{"formula": "In3GaO6", "sg": "R3", "case": "-2% biaxial strain in the (0001) plane", "xc": "HSE06@PBE", "calculated band gap [eV]": 2.79}
{"formula": "SnSi3C4", "sg": "Amm2", "xc": "GLLB-SC", "calculated E_g^dir [eV]": 2.218}